Computed values

We ran r2SCAN+D3(BJ) on MgZn3Se2STe (Pm) and found that its effective mass of electrons is 0.18 m_e.

When MoNiRu (P-6m2) (on the lattice of MoNiCu) is calculated with LDA (VWN), the magnetic moment is 0.00 Bohr magnetons per atom.